Simulation summary

Formula  Space group  Functional  Result
ZrFeIrIn  F-43m  DFT-r2SCAN  total magnetic moment per atom 0.0 μB/atom
hexagonal BaY2Zn6  P6/mmm, no. 191  DFT-r2SCAN  L* 77; a* 6; CIELAB b* 10; CIELAB chroma C* 11
orthorhombic Y2Pd2Ge3  Cmcm, no. 63  DFT-r2SCAN  ⟨V_Bader⟩(Y) 15.7 Å^3; ⟨V_Bader⟩(Pd) 19.3 Å^3; ⟨V_Bader⟩(Ge) 21.3 Å^3
tetragonal Ag6ZnAl  P4/mmm, no. 123  DFT-r2SCAN  ε″ (interband, 0.5 eV) 97; ε″ (interband, 0.75 eV) 28; ε″ (interband, 1 eV) 11; ε″ (interband, 1.25 eV) 6.1; ε″ (interband, 1.5 eV) 4.0; ε″ (interband, 2 eV) 7.9